When Lu2Pt2O7 (space group No. 227) (biaxial ε∥ = -3.6%, (111) plane) is calculated with PET-OMAD-S (machine-learned potential), the strain energy Es is 36.16 meV/atom and the direction-averaged in-plane stress σip (positive for tension) is -13.41 GPa.